Calculated properties

## CoMgO6Te in P312
r2SCAN+U results
cobalt 3d occupation number per atom: 6.9
Co 3d-band center vs. VBM (occupied states): -3.64 eV
tellurium 5s occupation number per atom: 0.7
Te 5s-band center vs. VBM (occupied states): -9.47 eV
tellurium 5p occupation number per atom: 1.2
Te 5p-band center vs. VBM (occupied states): -5.51 eV

## CNiPdSc2 in P4/mmm
r²SCAN results
ħω_p: 3.27 eV
root-mean-square Fermi velocity: 3.79 ×10⁵ m/s
λ × ρ_0: 19.5 ×10⁻¹⁶ Ω m²
minimum plasma energy ħω_p: 3.04 eV
maximum plasma frequency: 3.69 eV
product of bulk resistivity and mean free path (ρ_0λ) along the optimal axis: 13.9 ×10⁻¹⁶ Ω m²